DFT results

Task: estimate the r2SCAN result for TaZn in P4/nmm.
Answer: lattice constant a 3.413 Å, lattice constant c 5.693 Å, density 12.34 g/cm³, mean distance to the nearest neighbour 2.757 Å and mean distance from Ta to its 10 nearest neighbours 2.808 Å

Q: What does r2SCAN give for Sn substituting for Mg (site 4 of 4) in Ba3SrMg8 in R3m (1 in 32)?
A: The lattice constant a is 6.560 Å, the lattice constant c is 32.09 Å, the mean distance from the doped site to its 6 nearest neighbours is 3.253 Å and the change in volume per atom is -0.836 %.

Q: What does r2SCAN give for Nb₅W₄ in I4/mmm?
A: The lattice constant a is 9.730 Å, the lattice constant c is 3.223 Å, the density is 13.06 g/cm³, the mean distance to the nearest neighbour is 2.771 Å and the shortest distance between two atoms is 2.755 Å.

Task: estimate the r2SCAN result for Sr substituting for Ca (14-fold site) in Ca2PdAu3In2 in P3m1 (1 in 8).
Answer: lattice constant a 4.706 Å, lattice constant c 9.194 Å, mean distance from the doped site to its 14 nearest neighbours 3.317 Å and change in volume per atom 1.195 %

Q: What does r2SCAN give for the point defect Pb_In (next to 4 N) in In₃AlN₃P in P3m1 (1 out of 12)?
A: The lattice constant a is 3.569 Å, the lattice constant c is 12.07 Å, the mean distance from the doped site to its 4 nearest neighbours is 2.320 Å and the change in volume per atom is 1.575 %.

Task: estimate the r2SCAN result for KAuO2 in Cmcm.
Answer: lattice constant a 4.232 Å, lattice constant b 11.99 Å and lattice constant c 6.009 Å

Task: estimate the r2SCAN result for HfWTi2O8 in P-4m2.
Answer: lattice constant a 3.905 Å and lattice constant c 9.345 Å

Task: estimate the r2SCAN result for Nb4W2Mo3 in P-3m1.
Answer: lattice constant a 4.544 Å, lattice constant c 8.374 Å, density 11.39 g/cm³, mean distance to the nearest neighbour 2.737 Å and shortest distance between two atoms 2.696 Å

Q: What does r2SCAN give for the point defect Ru_Fe (next to 4 Fe and 8 Ni) in Fe₃Ni₅ in Cmmm (1 out of 12)?
A: The lattice constant a is 7.102 Å, the lattice constant b is 7.112 Å, the lattice constant c is 3.521 Å, the mean distance from the doped site to its 12 nearest neighbours is 2.534 Å and the change in volume per atom is 0.853 %.

Task: estimate the r2SCAN result for the point defect In_Ga in RhCoZnGa in F4̄3m (1 out of 8).
Answer: lattice constant a 5.877 Å, mean distance from the doped site to its 8 nearest neighbours 2.617 Å and change in volume per atom 1.644 %

Task: estimate the PBEsol result for vanadium incorporated on the uranium sublattice in K₂UO₄ (potassium monouranate) in I4/mmm (1 out of 5).
Answer: lattice constant a 4.386 Å, lattice constant c 12.81 Å and change in volume per atom 0.319 %

Q: What does r2SCAN give for the point defect N_O in rhombohedral double perovskite Ba₂LaIrO₆ (1 out of 18)?
A: The lattice constant a is 6.065 Å, the lattice constant c is 14.92 Å, the mean distance from the doped site to its nearest neighbour is 1.786 Å and the change in volume per atom is 0.466 %.

Task: estimate the r2SCAN result for the point defect Br_Te in CuZn₂GaTe₄ in I4̄2m (1 out of 16).
Answer: lattice constant a 6.082 Å, lattice constant c 12.17 Å, mean distance from the doped site to its 4 nearest neighbours 2.743 Å and change in volume per atom 0.716 %

Task: estimate the r2SCAN result for the point defect O_B in Mn₂B (dimanganese boride) in I4/mcm (dopant: O, 25%).
Answer: lattice constant a 5.079 Å, lattice constant c 4.129 Å, mean distance from the doped site to its 10 nearest neighbours 2.300 Å and change in volume per atom 3.808 %

Q: What does r2SCAN give for Sc₅AlN₆ in Cmmm?
A: The lattice constant a is 4.465 Å, the lattice constant b is 13.27 Å, the lattice constant c is 4.463 Å, the density is 4.217 g/cm³, the mean distance to the nearest neighbour is 2.168 Å and the shortest distance between two atoms is 2.097 Å.

Q: What does r2SCAN give for Pd₅Cu₂Sb in Fmmm?
A: The lattice constant a is 9.225 Å, the lattice constant b is 9.232 Å and the lattice constant c is 11.34 Å.